Simulation summary

Formula & Symmetry & Case & Theory & Remark & Voronoi atomic spin population ρ [electrons] \\
\hline
4H-SiC & - & N–vacancy defect pair (N_C–V_Si), 4H polytype, charge -1, spin 1, on the hexagonal site of C and the quasi-cubic site of Si, about Cs symmetry, nucleus: Si with 4 C at 1.82 to 1.92 Å, 3.67 Å from the atom with the most spin & r2SCAN on HSE06 geometries & - & 0.001 \\
diamond cubic Si & - & In-vacancy complex (In_Si–V_Si), charge 0, spin 1/2, about C2h symmetry, nucleus: Si with 4 Si at 2.35 to 2.36 Å, 3.91 Å from the atom with the most spin, mean of 4 alike & DD-PBE0 on HSE06 geometries & sensitive to the k-mesh & 0.019 \\
monoclinic HfO2 & P21/c, No. 14 & Si–O defect pair (Si_Hf–O_i), charge -1, spin 1/2, about C1 symmetry, nucleus: Hf with 8 O at 2.06 to 2.37 Å, 2.16 Å from the atom with the most spin & PBEsol on HSE06 geometries & this charge is never the stable one & -0.007 \\